Calculated properties

A surface Ta atom (bonded to 10 Ta, and to O of the adsorbate; level with the adsorbate-free surface's top heavy atom; one of 2 alike) beside reacted EtOH (split into C2H5O (on Ta) and H (on Ta)) on uncovered (110) face of tantalum (adsorbed at an areal density of 0.81/nm²) was studied in RPBE ΔSCF on r²SCAN+rVV10 geometries (remark: other products may be lower), where its core-level Ta 4f7/2 binding energy (from the Fermi level, calibrated to one measured line) equals 22.02 eV and its core-level Ta 4f7/2 binding-energy shift (relative to the substrate's own line) equals 0.46 eV.

Isopropoxodimethylaluminium adsorbed on NH2/NH-terminated amorphous Si3N4 (4.3 NH2/nm², 4.3 NH/nm²) (1.16 nm² supercell) was studied in r²SCAN+rVV10 (remark: one patch of a glass that a learned potential made; the slab has a lower form), where its shortest distance from the molecule's Al to the surface's N equals 2.02 Å, its shortest distance from the molecule's O to the surface's H equals 2.04 Å, its elongation of the molecule's most stretched Al-O bond on adsorption equals 4 % and its net Bader charge of the adsorbed molecule equals 0.00 e.

SiO2 (silica) in P3_121, #152 (α-quartz phase, tensile loading in the [10-10] direction, remaining stresses relaxed to zero) was studied in DFT (r2SCAN) (remark: past the peak, where the crystal may have given way), where its distance between the Si-O neighbours that the load stretches most (at 45% tensile strain) equals 1.986 Å.

gaseous ReF4 (name: rhenium tetrafluoride) was studied in ωB97M-V//ωB97X-D3(BJ) (remark: not checked against measurements; a ground state's spin is unsure), where its adiabatic electron affinity equals 3.14 eV and its anion vertical detachment energy equals 3.28 eV.

Within r²SCAN on HSE06 geometries, As on the O site (As_O) in baddeleyite (zirconia) (charge +2, spin 1/2, on the O site with 3 Zr at a mean 2.09 Å, about C1 symmetry, nucleus: O with 3 Zr at 2.04 to 2.15 Å, 2.67 Å from the atom with the most spin) (remark: this charge is never the stable one; in a test radical the isotropic part was over 25% off the all-electron value) is found to have an isotropic ¹⁷O hyperfine coupling a of -17.1 MHz and an axial ¹⁷O hyperfine coupling b (A∥ = a + 2b) of -6.62 MHz.

Within HSE06 on r²SCAN+rVV10 geometries, zb-GaN:Sc with Sc on 66.7% of cation sites (σ = 0, single SQS configuration, Sc32Ga16N48) (remark: not checked against measurements) is found to have an energy relative to the wurtzite phase of 171.6 meV per formula unit.

Within HSE06 (partly with r²SCAN force constants) + T-matrix and Boltzmann transport, S on the O site (S_O) in rock-salt magnesium oxide (neutral defects at 1e20 cm⁻³) (remark: the same calculation in r2SCAN missed its lab check) is found to have a reduction of the lattice thermal conductivity at 300 K of 21 % and an added thermal resistivity at 300 K of 4.9 m K/kW.

Li on the Ga site (Li_Ga) in wurtzite gallium nitride in P6_3mc, #186 (total spin moment of 2 μB in the 0 charge state and 1 μB in the -1 charge state) was studied in DFT (r2SCAN) (remark: from an extrapolated curve; such barriers missed their lab check, and real ones can be far lower), where its classical capture barrier from the configuration-coordinate curves (hole capture at charge -1) equals 0.00 eV and its Marcus capture barrier (hole capture at charge -1) equals 0.00 eV.

Within DFT (r2SCAN), an O atom (bonded to 2 Ga and 1 Zn; 2.87 Å from the defect) at an O vacancy holding one H (charge +1; as H on metal; the missing O was bonded to 3 Ga; nearest metals Ga at 1.8 Å, Ga at 2.3 Å, Ga at 2.8 Å, Ga at 3.0 Å and Ga at 3.1 Å) in amorphous 1:4:1 indium-gallium-zinc oxide (remark: not checked against measurements; a learned potential made the glass; without the cell's charged background, about 0.2 eV higher per unit of positive charge; with the core hole its sign may differ) is found to have an initial-state O 1s binding-energy shift (relative to its element's mean in the defect-free film) of 0.10 eV and an initial-state O 1s binding-energy shift (relative to the same atom without the defect) of -0.01 eV.

adsorbed atomic nitrogen on the pristine β-Ga2O3(010) surface (areal density of adsorbates: 0.73 nm⁻²) was studied in r²SCAN+rVV10 (remark: the surface is metastable, as it has a lower form; a bond of the surface opens), where its deformation energy of the surface equals 3.32 eV, its interaction energy of the deformed adsorbate and surface equals -5.63 eV, its nonlocal dispersion term of the adsorption energy equals -0.08 eV, its zero-point energy change on adsorption equals 0.11 eV and its highest harmonic wavenumber of the adsorbate equals 1149 cm-1.

Within RPBE//rev-vdW-DF2, Cl/NiSi(111) (Ni/Si termination, O precoverage 10.4 nm⁻²) (surface cell area 1.16 nm²) (remark: the same calculation in rev-vdW-DF2 missed its lab check on clean surfaces; the surface itself rearranges; the layer rearranges into a lower form than its reference; an adsorbed state may be short-lived; the layer has a lower arrangement that the search missed; the search may have missed a lower arrangement of the layer; may include a further rebuilding of the surface) is found to have an adsorption energy (negative if bound) of -3.17 eV and a change in adsorption energy from the clean surface (positive if weaker) of 0.28 eV.

Within rev-vdW-DF2, CH2 adsorbed on Rh(111) is found to have a net Bader charge on the adsorbate of -0.26 e, a work function change on adsorption (one adsorbate per 1.01 nm²) of -0.28 eV and a highest harmonic wavenumber of the adsorbate of 2955 cm-1.